Simulation summary

[r²SCAN+rVV10] alpha-As2Te3 (C2/m), Pb on As's site, on the 4i site with 3 Te neighbours at a mean 2.67 Å: Pb–Te nearest-neighbour bond length for charge +1 = 3.05 Å, lead displacement from the lattice site in the +1 charge state = 0.83 Å, Pb–Te nearest-neighbour bond length for charge -1 = 2.99 Å, lead displacement from the lattice site in the -1 charge state = 0.52 Å